formula	case	theory	remark	F 1s core-level binding energy (CLBE, from the surface's pre-adsorption vacuum level, aligned to one measured peak) [eV]
HfO2(-111) (monoclinic, fluorinated, F coverage 18.3 nm⁻²)	surface F atom (bonded to Hf; 0.5 Å below the adsorbate-free surface's top heavy atom) beside intact adsorbed trisilylamine, coverage 0.76 per nm²	HSE06 ΔSCF on r²SCAN+rVV10 geometries	its lab check passed, but had no case like this; the surface is metastable, as it has a lower form; a bond of the surface opens	691.12